When a Ga atom (bonded to 4 O; 3.30 Å from the defect) at an O vacancy holding one H (charge +1; as H on metal; the missing O was bonded to 2 In and 2 Zn; nearest metals Zn at 2.0 Å, Zn at 2.0 Å, In at 2.1 Å, Zn at 3.2 Å and Ga at 3.3 Å) in a-InGaZnO4 cooled at a rate of 270 × 10¹² K/s is calculated with LAK on r2SCAN geometries (remark: such values missed their lab check; a learned potential made the glass; includes a lasting rearrangement of the glass), the nuclear quadrupole coupling constant C_Q of ⁷¹Ga is -14.3 MHz.